Calculated properties

F8Ga2Ti in C2/m, (0 1 0) face, 3.4 Å slab | HISS+SOC | calculated band-gap energy 4.77 eV
BaCu2Si in P63/mmc | MGGAC | calculated band-gap energy 0.00 eV
CsTlCu2Cl4 in I222 | HISS | calculated band-gap energy 4.89 eV
Au4Zn in R-3m | HISS | calculated band-gap energy 0.00 eV
CrRhTi2 in P4/mmm, (1 1 0) face, 4.2 Å slab | HSE12 | calculated band-gap energy 0.00 eV
NiSeO3 (nickel(II) selenite) in Pnma, (1 0 0) face, 8.8 Å slab | HSE06 (remark: not the ground state) | calculated band-gap energy 3.41 eV
NiP2Si in P3m1, (11-20) face, 6.9 Å slab | HSE06 | calculated band-gap energy 0.00 eV
GaLuO3 in Cmcm | HSE06 | calculated band-gap energy 5.12 eV
Cl2OOs in Immm, sheet, 2L | r2SCAN+D3(BJ) | calculated band-gap energy 0.00 eV
Cs2N3Br in P4/mbm, (100) surface, 12.5 Å film | HSEsol | calculated band-gap energy 4.86 eV
Bi2GaIn6, (001) film, around 8 Å in thickness, indices relative to the ordered structure's axes, outermost In exchanged for Mg | HSE06 | calculated band-gap energy 0.00 eV
O4Sn3Zn in Amm2, sheet, 2L | rVV10 | calculated band-gap energy 1.40 eV
PdCuO2 in R-3m | HSE06 | calculated band-gap energy 0.00 eV
Bi2O3 (bismuth trioxide) in Pbcn, (0 1 0) face, 10.4 Å slab | HISS | calculated band-gap energy 3.92 eV; vs observed: bulk Bi2O3 (δ): band gap 2.75 eV (indirect)
alpha-gallia in R-3c | PBEsol | calculated band-gap energy 2.67 eV; vs observed: band gap 5.1 eV (α, corundum)
InGaS2 in P21/m, (010) surface, 5.5 Å film | HSE06 | calculated band-gap energy 2.35 eV